(101)-oriented alpha-cristobalite SiO₂ with 4.9 Q3 Si-OH surface sites per nm², band of the Si-O stretch of O bonded to B and Si (mixed with the B-O stretch of OH bonded to B and Hf; one mode per cell) at the reacting site after the step B-O-H* + HfCl4 → B-O-HfCl3* + HCl (earlier: BCl3 binds at O-H and loses Cl as HCl, then H2O replaces the grafted group's Cl with OH, releasing HCl (twice)), slab model with a cell area of 1.6 nm² by rev-vdW-DF2 (remark: the product may have lower forms) → mean length of the stretching bonds 1.631 Å